First-principles data

Compound & Symmetry & Case & Method & Longitudinal elastic stiffness along the plane's normal [GPa] \\
\hline
Al2O3 & R-3c & cleavage on the (10-14) plane, corundum-type structure, a cut that shares one atomic plane's atoms between the two sides, with O outermost on both sides & r²SCAN & 486 \\